{"compound": "monoclinic Be2Cu2O5", "space_group": "No. 5", "method": "r2SCAN meta-GGA", "remark": "the magnetic order is undecided", "maximum local magnetic moment [μ_B]": 0.60, "magnetic polarization J [T]": 0.20, "unsigned degree of spin polarisation at EF [%]": 18, "ferromagnetic stabilization energy relative to the lowest competing magnetic order [meV per magnetic atom]": -25}
{"compound": "monoclinic RuAuO3", "space_group": "No. 12", "method": "r2SCAN meta-GGA", "calculated density [g cm⁻³]": 7.89, "cohesive energy of the solid [eV atom⁻¹]": 4.33, "electronic DOS g(EF) [per eV per atom]": 0.313}
{"compound": "NaLaTaMoO6", "space_group": "P21", "method": "r2SCAN, by a search for non-collinear orders", "net magnetisation with non-collinear spins allowed [μB per formula unit]": 0.00}
{"compound": "trigonal MoFeCsO5", "space_group": "No. 144", "method": "r2SCAN meta-GGA", "formation energy from the elements [eV atom⁻¹]": -2.02}
{"compound": "trigonal Sc3Ag6LaKSbO12", "space_group": "No. 149", "method": "TASK", "theoretical Eg^dir − Eg (TASK) [eV]": 0.00}
{"compound": "Tl7InO12", "space_group": "R-3", "method": "r2SCAN meta-GGA", "theoretical E_gap [eV]": 0.00}
{"compound": "rhombohedral SnCu4Te4", "space_group": "No. 160", "method": "r2SCAN+rVV10", "calculated density [g cm⁻³]": 6.44, "energy above the lowest-energy combination of other phases [meV per atom]": 57, "cohesive energy of the solid [eV atom⁻¹]": 3.41, "electronic DOS g(EF) [per eV per atom]": 0.13}
{"compound": "rhombohedral Ni2O3", "space_group": "No. 148", "method": "r2SCAN+U", "formation energy from the elements [eV atom⁻¹]": -0.96, "experiment": "Ni2O3 (phase not stated): formation enthalpy -489.5 kJ/mol"}
{"compound": "orthorhombic TiCa2Se4", "space_group": "No. 62", "method": "r2SCAN meta-GGA", "net magnetization [μB/atom]": 0.00}
{"compound": "tetragonal Cr2ThSi2C", "space_group": "No. 123", "method": "r2SCAN meta-GGA", "remark": "the magnetic order is undecided", "maximum local magnetic moment [μ_B]": 1.40, "magnetic polarization J [T]": 0.00, "unsigned degree of spin polarisation at EF [%]": 0.00, "ferromagnetic stabilization energy relative to the lowest competing magnetic order [meV per magnetic atom]": -1}
{"compound": "tetragonal Al2Co3", "space_group": "No. 139", "system": "double counting: fixed, bands: pbesol, kelvin: 600", "method": "PBEsol+DMFT at 600 K with a fixed double counting", "magnetic-ion character at the poorer band edge in DMFT, set to 0 if gapless or if a wide band determines the gap [%]": 0.00}
{"compound": "CuGe3", "space_group": "Cmmm", "method": "r2SCAN meta-GGA", "calculated density [g cm⁻³]": 5.93, "energy above the lowest-energy combination of other phases [meV per atom]": 70, "cohesive energy of the solid [eV atom⁻¹]": 3.81, "electronic DOS g(EF) [per eV per atom]": 0.08}